r2SCAN run on Ag2LiSbSeS3 (Pc, no. 7) finished: formation energy per atom = -0.44 eV/atom
r2SCAN run on GaNi8Co7 (P4/mmm, no. 123), (221) facet finished: surface energy = 2.13 J m-2
r2SCAN run on ZrRb2Te3 (P2_1/c, no. 14), (021) facet finished: surface energy = 0.28 J m-2
r2SCAN run on Sn3Mn8Ca4Na4Sb5 (Pmm2, no. 25) finished: D_calc = 4.64 g/cm3, formation energy with respect to competing phases = 23 meV atom⁻¹, cohesive energy per atom = 3.08 eV/atom, electronic DOS g(E_F) = 0.34 per eV per atom
r2SCAN run on Zr6AsS4 (C2/m, no. 12), wavelength: 633, thickness: 10 finished: yellowness (b*) = 8, CIE 1976 a,b chroma = 8, planar-surface α_s = 47 %, daylight transmittance at a film thickness of 10 nm = 32 %, energy width of the hyperbolic regime = 0.00 eV, polarization-dependent reflectance difference (633 nm) = 4 points
r2SCAN run on Al3Si9O3N13 (P6_3/m, no. 176), temperature: 300, grain: 20 finished: r2SCAN BTE lattice thermal conductivity along c at room temperature = 137.85 W/mK
r2SCAN, from the optical spectrum run on Mo3TiSr4O12 (P4/mmm, no. 123), wavelength: 633, thickness: 10 finished: Drude plasma frequency = 2.07 eV
r2SCAN run on ZrHfCa2N4 (I-4m2, no. 119) finished: computed E_gap = 0.44 eV